Crystal & Symmetry & System & Functional & Remark & Result \\
\hline
wurtzite AlN & P63mc & Li on Al's site next to Zn on Al's site & r²SCAN & - & lowest energy found at a separation of 4.37 Å relative to the nearest-neighbor pair (charge state -3) -0.48 eV \\
gallium mononitride & - & P–Ca complex ($\mathrm{P_{N}}$–$\mathrm{Ca_{Ga}}$) & r²SCAN & Ca_Ga–P_N can rearrange into a lower defect & lowest energy found at a separation of 3.23 Å relative to the nearest-neighbor pair (charge state -1) -1.13 eV; lowest energy found at a separation of 3.73 Å relative to the nearest-neighbor pair (charge state -1) -0.72 eV; lowest energy found at a separation of 3.74 Å relative to the nearest-neighbor pair (charge state -1) -0.61 eV; lowest energy found at a separation of 4.54 Å relative to the nearest-neighbor pair (charge state -1) -0.42 eV \\
baddeleyite (zirconium(IV) oxide) & - & Ca–C complex ($\mathrm{Ca_{Zr}}$–$\mathrm{C_{O}}$) & r²SCAN & - & lowest energy found at a separation of 4.63 Å relative to the nearest-neighbor pair (charge state -4) -0.73 eV; lowest energy found at a separation of 4.94 Å relative to the nearest-neighbor pair (charge state -4) -0.84 eV \\
polar orthorhombic hafnium(IV) oxide & Pca2$_{1}$, no. 29 & Ti–F complex ($\mathrm{Ti_{Hf}}$–$\mathrm{F_{O}}$) & r²SCAN & - & lowest energy found at a separation of 3.26 Å relative to the nearest-neighbor pair (charge state +1) 0.19 eV; lowest energy found at a separation of 3.52 Å relative to the nearest-neighbor pair (charge state +1) 0.12 eV; lowest energy found at a separation of 4.02 Å relative to the nearest-neighbor pair (charge state +1) 0.17 eV; lowest energy found at a separation of 4.34 Å relative to the nearest-neighbor pair (charge state +1) 0.18 eV; lowest energy found at a separation of 4.46 Å relative to the nearest-neighbor pair (charge state +1) 0.19 eV; lowest energy found at a separation of 4.75 Å relative to the nearest-neighbor pair (charge state +1) 0.19 eV \\